r2SCAN+D3(BJ) predicts that a F(S) center (site 1 of 2) in S₂Ta (space group R-3m) (1 out of 16) has a density of states within about 0.4 eV of the Fermi energy of 0.451 states/eV per atom. DFT (r2SCAN) predicts that a Co₂NiW(100) slab (space group I4/mmm) (9.0 Å thick layer) has a surface formation energy of 3.4 J m⁻². DFT-LDA gives a neutral Se-on-S antisite (site 2 of 3) in Mo2S3Se (space group Pmc21) (24-atom cell, from the pure elements) a formation enthalpy of 0.7 eV. DFT (r2SCAN) gives a LaRuSi₂(010) slab (space group P2₁/m) (8.2 Å thick layer) an avg. NN distance r_NN of 2.550 angstrom, a slab thickness between the outermost nuclei of 6.263 angstrom and a minimum interatomic distance of 2.326 angstrom. r2SCAN+D3(BJ)-ATM gives Sb substituting for Si in wadsleyite (Mg2SiO4) (space group Imma) (1 in 4) a theoretical max. energy gap near E_F of 2.430 eV and a theoretical HOMO-LUMO gap of 0.558 eV. Experiment gives undoped Mg2SiO4 (forsterite, Pnma) a band gap of 8.8 eV (298 K, approximate value). optB88-vdW gives a Vac(Se)⁰ center (site 7 of 9) in ordered PtS₀.₂Se₁.₈ (space group P3m1) (45-atom simulation cell, with respect to the elemental phases) (remark: doubtful: it includes the strain energy of another functional's geometry) a formation enthalpy of 1.7 eV. DFT (PBEsol) predicts that a BrCl₅Rb₂Ru(100) slab (space group I4mm) (10.6 Å thick layer) has a density of states within about 0.2 eV of the Fermi energy of 0.708 states/eV per atom, a spin polarization ratio near the Fermi energy of -99.98 % and a maximum local spin moment of 1.342 μB. SevenNet-l3i5 (machine-learned potential) gives a neutral Se interstitial in Hg6ZnSe3Te4 (space group Cm) (42-atom cell, from the pure elements) a formation enthalpy of 0.6 eV.